| Crystal | Case | Theory | Result |
|---|---|---|---|
| one gallium atom on free-standing monolayer 1H-WS2 with a vacancy of one tungsten and three of its sulfur neighbours (cut from the upper face) | TS for passing through the sheet | r2SCAN+rVV10 | out-of-plane position relative to the sheet center plane 1.45 Å; Q_B(Ga) 0.44 e; atomic moment of gallium by Hirshfeld analysis 0.36 μB; N↑ − N↓ 1 μB; nearest-neighbor Ga–W distance 2.74 Å; distortion energy of the sheet 0.22 eV |
| lone zinc atom on a free-standing one-layer GaS membrane with one missing S atom in the top face | TS for passing through the sheet | r2SCAN+rVV10 | out-of-plane position relative to the sheet center plane -3.71 Å; Q_B(Zn) 0.79 e; atomic moment of zinc by Hirshfeld analysis 0.19 μB; N↑ − N↓ 0 μB; nearest-neighbor Zn–S distance 2.32 Å; nearest-neighbor Zn–Ga distance 2.67 Å |